Calculations on AgPd2As (Fm-3m) with DFT-PBEsol yield a formation energy of -0.16 eV/atom.
Calculations on Cd2AlPN4 (Pmn21) with PET-OMat-S (machine-learned potential) yield a formation energy of -0.44 eV/atom.
Calculations on CaSrBa2 (Cmm2) with PET-MAD-S 1.6 (machine-learned potential) yield a formation energy of 0.02 eV/atom.
Calculations on Mo3TaC2N2 (P3m1) with DFT-r2SCAN yield a formation energy of -0.38 eV/atom.
Calculations on Ga2AgAu2Lu (P-3m1) with DFT-HSE06 (remark: doubtful: it includes the strain energy of another functional's geometry) yield a formation energy of -0.49 eV/atom.
With DFT-r2SCAN, we obtain for AlPd2Sr (P63/mmc) a formation energy of -0.78 eV/atom.
With DFT-PBEsol, we obtain for LaSrPdAg (Amm2) a formation energy of -0.42 eV/atom.
Calculations on AlMo2Ru (Ama2) with rev-vdW-DF2 (remark: doubtful: it includes the strain energy of another functional's geometry) yield a formation energy of -0.17 eV/atom.
Calculations on Mg2BaAsSb (P3m1) with PBEsol+D3 yield a formation energy of -0.85 eV/atom.
With SOGGA, we obtain for Ga3InP2Sb2 (R3m) a formation energy of -0.08 eV/atom.
Calculations on Al2PtBa (R3m) with RPA@r2SCAN yield a formation energy of -0.73 eV/atom.
With PET-OMat-S (machine-learned potential), we obtain for Zn2Zr3Hf (P4mm) a formation energy of -0.19 eV/atom.
Calculations on TiLaN2 (P4/mmm) with DFT-r2SCAN yield a formation energy of -1.50 eV/atom.
Calculations on Sn2Al3CuCa3 (P-62m) with WC yield a formation energy of -0.46 eV/atom.
Calculations on Sn4AsBr5 (C2/m) with DFT-r2SCAN yield a formation energy of -0.66 eV/atom.
With DFT (LDA), we obtain for SiO2 (Pna21) a formation energy of -3.14 eV/atom. When SiO2 (amorphous, vitreous) is measured, the formation enthalpy is -903.49 kJ/mol (298 K).
With DFT-PBEsol, we obtain for Ti5Ru (P4/mmm) a formation energy of -0.22 eV/atom.
Calculations on Ni4CuRh3 (P4/mmm) with rev-vdW-DF2 yield a formation energy of 0.05 eV/atom.
Calculations on Pd5FeCo2 (I4/mmm) with DFT-HSE06 yield a formation energy of -0.37 eV/atom.
Calculations on In5P4Sb (Imm2) with DFT-PBEsol yield a formation energy of -0.15 eV/atom.
With DFT-r2SCAN, we obtain for Zr3TaHf2N6 (R32) a formation energy of -1.77 eV/atom.
With DFT-PBEsol, we obtain for BiHgSrK (F-43m) a formation energy of -0.59 eV/atom.
With DFT-r2SCAN, we obtain for Al2ZnNiSr (I4mm) a formation energy of -0.33 eV/atom.
Calculations on Bi3Y3La3Te2Se (Cm) with SOGGA yield a formation energy of -1.30 eV/atom.
Calculations on Ag2RbKO4 (Amm2) with DFT (LDA) yield a formation energy of -0.94 eV/atom.
With PET-MAD-S 1.6 (machine-learned potential), we obtain for AlTa4Ge (I422) a formation energy of -0.33 eV/atom.
Calculations on Mg2AsP3 (C2) with OFR2 yield a formation energy of -0.39 eV/atom.
With DFT-HSE06, we obtain for PbHgAg2Te4 (I-42m) (remark: doubtful: it includes the strain energy of another functional's geometry) a formation energy of -0.18 eV/atom.
Calculations on LaBaI5 (C2/c) with AM05 yield a formation energy of -1.87 eV/atom.
Calculations on Ba3SrN4Cl2 (P1) with DFT-HSE06 yield a formation energy of -1.21 eV/atom.
With DFT-PBEsol, we obtain for InNiTi (P63/mmc) a formation energy of -0.29 eV/atom.
Calculations on GaIn3As2BiSb (Cm) with DFT (LDA) (remark: doubtful: it includes the strain energy of another functional's geometry) yield a formation energy of -0.10 eV/atom.